We ran harmonic transition-state theory on rev-vdW-DF2 on the step in which adsorbed MoO(OH)I2 and adsorbed H react to give adsorbed MoOI2 and adsorbed H2O on Mo(111) (remark: this method missed its lab check on barriers; the barrier may be far too high, as the path may not begin at the reactant's lowest pose; probably too high; only an estimate, as no saddle converged) and found that its log10 of the forward rate constant in s⁻¹ at 200 °C, per site at unit coverages is -12.0, its log10 of the forward rate constant in s⁻¹ at 300 °C, per site at unit coverages is -7.4 and its log10 of the forward rate constant in s⁻¹ at 400 °C, per site at unit coverages is -4.2. When the reaction Si-O + H2O → Si-OH + H-O of one molecule with one Si-O bond in Zn2SiO4 (amorphous) (one representative site: d(Si–O) = 1.65 Å, attacked Si neighbors 4 O, leaving O neighbors 1 Si + 2 Zn, ∠Si–O–X = 117°, 134° from this bond) is calculated with PBE0-D3(BJ) on r²SCAN+rVV10 geometries (remark: barely checked against measurements; a learned potential made the glass; other bonds change too; probably about 0.2 eV too low, to judge by coupled cluster on molecules; the search is unsure in glasses with a metal; the highest of 2 saddles; includes the molecule's move from another atom, where it may react more easily), the activation energy Ea from the lowest-energy pre-reaction state at the bond is 2.22 eV. When the reaction Si-CH3 + HF → Si-F + CH4 of one molecule with one Si-CH3 bond in organosilicate glass (SiCOH) with CH3/Si = 1 (Si22C22O33H66 model) (single typical site: bond length 1.84 Å, Si under attack with 3 O and 1 C neighbors, departing C with 3 H and 1 Si neighbors and angles to the bond of 109°, 111° and 113°) is calculated with r²SCAN on r²SCAN+rVV10 geometries (remark: not checked against measurements; the glass is a bond-switching model), the encounter complex energy relative to the infinitely separated molecule and glass is -0.33 eV. When an O atom (bonded to 3 Ga; 3.65 Å from the defect) at an O vacancy (charge 0; the missing O was bonded to 3 Ga; nearest metals Ga at 1.3 Å, Ga at 1.7 Å, Ga at 3.0 Å, Ga at 3.2 Å and Ga at 3.3 Å) in a-Ga2O3 is calculated with r2SCAN (remark: such values missed their lab check; a learned potential made the glass; includes a lasting rearrangement of the glass), the C_Q(¹⁷O) is 5.95 MHz and the electric-field-gradient (EFG) asymmetry η is 0.10. We ran scalar-relativistic ωB97M-V on a single gas-phase pair of neutral H and Ba atoms (lowest electronic state found, head-on collision, vs. center-of-mass energy) (remark: not checked against measurements) and found that its distance of closest approach r0 at E = 1000 eV is 0.2157 Å and its distance of closest approach r0 at E = 3000 eV is 0.115 Å. When an O atom (bonded to 1 In, 1 Ga and 1 Zn; 2.36 Å from the defect) at an O vacancy holding two H (charge 0; as two H on metals; the missing O was bonded to 1 In, 1 Ga and 2 Zn; nearest metals In at 1.9 Å, Zn at 2.4 Å, Zn at 2.4 Å, Ga at 2.7 Å and Zn at 3.4 Å) in amorphous indium gallium zinc oxide with an atomic ratio of In:Ga:Zn = 1:1:2 is calculated with r2SCAN (remark: not checked against measurements; a learned potential made the glass; includes a lasting rearrangement of the glass; with the core hole its sign may differ), the initial-state contribution to the O 1s binding energy shift from the average over O atoms in the defect-free film is 0.03 eV and the initial-state ΔBE(O 1s) vs. the same atom without the defect is -0.33 eV. We ran r2SCAN on the oxygen vacancy with added hydrogen and fluorine near the interface between amorphous SiO2 and amorphous InGaZnO4 (model 2) (in the amorphous SiO2, 5.7 Å away from interface 1) (remark: one site in one model; shallow levels aren't counted) and found that its stable charge state across the a-InGaZnO4 band gap is 0.00 e. We ran ωB97M-V//ωB97X-D3(BJ) on the gas-phase dissociative ionization e⁻ + MoO2(NEt2) → MoO(NEt2)⁺ (rearranged) + O + 2 e⁻ (remark: not checked against measurements) and found that its thermodynamic threshold energy at 0 K is 13.13 eV.